bare Cu(111) versus dried amorphous SiO2, with strained, exposed Si and 1.4 free OH per nm², initial uptake of HfCl4 with no inhibitor, 10 Pa precursor partial pressure
functional: transition-state theory on rev-vdW-DF2//r2SCAN+rVV10 (no better than guessing on published processes)
remark: this method missed its lab check on sticking probabilities; first steps on ideal surfaces, not a film's selectivity; one patch of a glass that a learned potential made; the limits are for a further step that takes 1 s or no time; the slab has a lower form; this approach missed its lab check on selectivity; uptake on dried SiO2 may be too high
lower limit of log10 of the uptake rate on Cu(111) over that on dried SiO2 (150 °C): -8.8
lower limit of log10 of the uptake rate on Cu(111) over that on dried SiO2 (250 °C): -10.1
lower limit of log10 of the uptake rate on Cu(111) over that on dried SiO2 (350 °C): -10.7
upper limit of log10 of the uptake rate on Cu(111) over that on dried SiO2 (150 °C): 0.0
upper limit of log10 of the uptake rate on Cu(111) over that on dried SiO2 (250 °C): 0.1
upper limit of log10 of the uptake rate on Cu(111) over that on dried SiO2 (350 °C): 0.3